Computed values

Formula & Symmetry & System & Functional & Volume per atom [Å3/atom] \\
\hline
ScHfVSiO8 & I-4m2 & - & r²SCAN & 11.2 \\
Nb3Rh2B4 (niobium rhodium boride) & Immm & - & r²SCAN & 11.2 \\
CsPaAs2 (cesium protactinium arsenide) & P-3m1 & - & r²SCAN & 33.9 \\
InRe3N6 & P6322 & - & r²SCANh & 11.7 \\
KNaGa2Ti4O12 & P2_1/m & - & r²SCAN & 12.6 \\
Al3BO6 & Pnma & - & HSE & 8.2 \\
Hf7Ge15O40(BO4)(AsO4) & P1 & no spin & r²SCAN & 13.7 \\
KLi3Si4O10 & C2/m & - & r²SCAN+rVV10 & 12.7 \\